Within transition-state theory on rev-vdW-DF2//r2SCAN+rVV10, the reaction O-H* + Si2Cl6 → O-Si(SiCl3)Cl2* + HCl at a full inhibitor layer of (dimethylamino)trimethylsilane (bound by SiMe3(NMe2) + H* → SiC3H9* + C2H7N; 2.8 per nm²), less one molecule per cell, on a-SiO₂ with an OH site density of 4.1 sites/nm² (1.45 nm² cell, gas at 10 Pa) (remark: not checked against measurements; one patch of a glass that a learned potential made; the slab has a lower form; with estimated vibrations) is found to have a Arrhenius activation energy of the reaction from the adsorbed state (400 °C) of 1.14 eV, a log10 of the rate constant of the reaction from the adsorbed state in s⁻¹ (400 °C) of 3.2, a log10 of the reverse rate constant in s⁻¹ (400 °C) of 5.2 and a log10 of the reaction probability per collision (400 °C) of -11.0.
The reaction [C2F3O2]* + Mo(CO)6 → [C2F3O2]Mo(CO)5* + CO at a full inhibitor layer of CF3COOH (bound by CF3COOH + NH2* → C2O2F3* + NH3; 3.4 per nm²), less one molecule per cell, on NH₂/NH-terminated amorphous Si₃N₄ (4.3 NH₂/nm², 4.3 NH/nm²) (1.16 nm² cell, gas at 10 Pa) was studied in transition-state theory on optB88-vdW//r2SCAN+rVV10 (remark: not checked against measurements; its edge-sharing tetrahedra may be unusually reactive; one patch of a glass that a learned potential made; the slab has a lower form; with estimated vibrations), where its Arrhenius activation energy of the reaction from the adsorbed state (250 °C) equals 1.47 eV, its log10 of the rate constant of the reaction from the adsorbed state in s⁻¹ (250 °C) equals -1.3, its log10 of the reverse rate constant in s⁻¹ (250 °C) equals 7.7, its Arrhenius activation energy of desorption of the gaseous product (250 °C) equals 0.21 eV, its log10 of the rate constant of desorption of the gaseous product in s⁻¹ (250 °C) equals 12.3 and its log10 of the reaction probability per collision (250 °C) equals -10.7.
The reaction HfI4 → HfI3* + I* at a full inhibitor layer of pyridine (bound by pyridine → C5H4N* + ½ H2; 4.7 per nm²) on bare tungsten(110) (1.48 nm² cell, gas at 10 Pa) was studied in transition-state theory on r2SCAN+rVV10 (remark: not checked against measurements; from a constrained structure, not a true saddle; the inhibitors move aside, over an unknown barrier; with estimated vibrations), where its Arrhenius activation energy of the reaction from the adsorbed state (250 °C) equals 0.54 eV, its log10 of the prefactor of the reaction from the adsorbed state in s⁻¹ (250 °C) equals 12.1, its log10 of the rate constant of the reaction from the adsorbed state in s⁻¹ (250 °C) equals 6.9, its log10 of the reverse rate constant in s⁻¹ (250 °C) equals 12.2 and its log10 of the forward rate per site in s⁻¹, ignoring the reverse reaction (250 °C) equals -3.3.